Calculated properties

1. monoclinic Ga2Li2Se3Te [C2, no. 5], +2% biaxial strain in the (010) plane: r2SCAN (remark: without LO-TO splitting) highest optical phonon frequency at Γ 328 1/cm
2. rhombohedral Al5As2P3 [R3m, no. 160], +0.75% biaxial strain in the (0001) plane: HSE06 atomic volume 21.7 Å³/atom
3. orthorhombic GaAl2CuLa [Fmm2, no. 42]: r2SCAN electronic density of states near the Fermi level (within about 0.4 eV) 0.299 states/eV per atom, Γ-point frequency of the computational cell's topmost phonon branch 312.0 1/cm, excess enthalpy over a mechanical mixture of I4mm LaCuGa3 and I4mm LaCuAl3 -47.70 meV atom⁻¹
4. tetragonal CuCa2Sr [P4mm, no. 99]: r2SCAN volumetric mass density 2.795 g cm⁻³, mean NN distance 3.307 Å, cell parameter a 3.760 Å, lattice parameter c 9.721 Å, average of the 8 shortest interatomic distances from the Cu site 3.186 Å
5. hexagonal Y2S [P6_3mc, no. 186], on the lattice of Sc2S: r2SCAN ρ(300 K) 69.6 μΩ-cm
6. tetragonal PbCd2S2Te [I-4m2, no. 119]: r²SCAN+rVV10 electron effective mass m* 0.34 m_e
7. monoclinic Ga2HgS2Se2 [C2, no. 5]: r2SCAN frequency of the lowest Γ-point optical mode (negative values denote imaginary frequencies) 47.23 1/cm, mean electronic dielectric constant ε∞ 6.781, mean long-wavelength refractive index 2.604
8. tetragonal AlRu2Sc3 [P4/mmm, no. 123]: HISS atomic volume 17.3 Å³/atom
9. monoclinic Tl2YLaS4 [P2/m, no. 10]: PBEsol incompressibility 48 GPa
10. RuCu3Al4 [P4/mmm]: HISS calculated VBM–CBM gap 0.00 eV
11. monoclinic YAcK2Se4 [P2/m, no. 10]: r2SCAN (remark: without LO-TO splitting) highest optical phonon frequency at Γ 182 1/cm
12. monoclinic PtSi [C2/m, no. 12]: HSE12s electronic density of states near the Fermi level (within about 0.2 eV) 0.247 states/eV per atom, mean magnitude of the group velocity on the Fermi surface 12.54 10⁵ m/s
13. rhombohedral MoVF6 [R-3, no. 148], +2.25% uniaxial strain along [11-20]: HSE06 calculated VBM–CBM gap 2.47 eV
14. Zr3HfZn4 [P4/mmm]: MACE-MPA-0 (machine-learned potential) frequency of the lowest Γ-point optical mode (negative values denote imaginary frequencies) 68.47 1/cm
15. L12 Ni3Sn [Pm-3m], +3% biaxial strain in the (001) plane: PBEsol electronic density of states near the Fermi level (within about 0.2 eV) 0.649 states/eV per atom, mean magnitude of the group velocity on the Fermi surface 1.593 10⁵ m/s, strain-induced change in total energy 16.48 meV atom⁻¹, average in-plane normal stress (+ tensile, − compressive) 6.626 GPa
16. monoclinic SnTl2HgI4 [C2/m, no. 12]: HSE06 (remark: doubtful) mh* (harmonic average over directions) 0.671 m_e
17. orthorhombic Mo5Si [Cmmm, no. 65]: WC electronic density of states near the Fermi level (within about 0.4 eV) 0.798 states/eV per atom
18. AlGa3P4 [P3m1], +3.6% shear strain between [0001] and [1-100]: HSE06 (remark: without LO-TO splitting) highest optical phonon frequency at Γ 454 1/cm
19. cubic perovskite CrBaO3 [Pm-3m, no. 221]: PBEsol (remark: not the ground state) electronic density of states near the Fermi level (within about 0.2 eV) 0.686 states/eV per atom, spin polarisation in the vicinity of the Fermi level 93.07 %, highest spin magnetic moment among all atomic sites 1.690 μ_B
20. IO2F [Cc], +3% biaxial strain in the (010) plane: PBEsol+D3(BJ) (remark: doubtful: it relaxed to a cell whose proportions differ from the given one's by over 8%) frequency of the lowest Γ-point optical mode (negative values denote imaginary frequencies) 59.67 1/cm
21. Ga2B4As3Sb3 [P3m1]: PBEsol C33 218.7 GPa, C44 57.76 GPa, Poisson's ratio (Hill) 0.210, Vickers hardness HV from an empirical formula 10.08 GPa, polycrystalline longitudinal sound velocity 5.632 km s⁻¹, shear sound speed (polycrystalline) 3.411 km s⁻¹
22. Pd2PtIn3 [P-3m1]: MS-B86bl ΔHf -0.50 eV/atom
23. cubic AuTi3N [Pm-3m, no. 221], +2% biaxial strain in the (001) plane: r2SCAN (remark: without LO-TO splitting) highest optical phonon frequency at Γ 680 1/cm
24. RbSnSb [P3m1]: PET-OMAD-S (machine-learned potential) C44 16.15 GPa, Poisson's ratio (Hill) 0.301, polycrystalline longitudinal sound velocity 2.912 km s⁻¹, shear sound speed (polycrystalline) 1.553 km s⁻¹, Debye temperature from elastic constants 154.4 K
25. In3GaP2Sb2 [C2], +2% biaxial strain in the (100) plane: r2SCAN cell parameter a 13.37 Å, cell length b 6.255 Å, lattice parameter c 6.243 Å, volumetric mass density 5.149 g cm⁻³, mean NN distance 2.544 Å, shortest Ga nearest-neighbour distance 2.406 Å
26. Heusler TiCo2Al [Fm-3m]: PET-OMat-S (machine-learned potential) (remark: without LO-TO splitting) highest optical phonon frequency at Γ 340 1/cm
27. TaAgZnIn [P4mm]: HISS (remark: without LO-TO splitting) highest optical phonon frequency at Γ 201 1/cm
28. Mg2NiAu [Fm-3m]: optPBE-vdW calculated VBM–CBM gap 0.00 eV
29. trigonal ZnHgMgS3 [P3m1, no. 156]: PET-OMAD-S+D3(BJ) (machine-learned potential) Hill-averaged shear modulus GH 19.13 GPa, Hill-averaged Young's modulus 52.37 GPa, C11 96.09 GPa, C12 53.19 GPa, C13 47.88 GPa, C33 110.3 GPa
30. monoclinic PdTe5 [P2/m, no. 10], +5.4% shear strain between [100] and [010]: HSE06 calculated VBM–CBM gap 0.00 eV
31. Ba3PtAu2Sb3 [R32]: HSE03 (remark: without LO-TO splitting) highest optical phonon frequency at Γ 172 1/cm
32. cubic Ni4PdW [F-43m, no. 216]: HISS calculated VBM–CBM gap 0.00 eV